First-principles data

We ran vdW-DF2 on rhombohedral W3NiTiHf (space group R3m) (remark: doubtful: it includes the strain energy of another functional's geometry) and found that its mixing enthalpy with respect to F-43m HfTiNi4 and F-43m HfTiW4 is 112.3 meV/atom.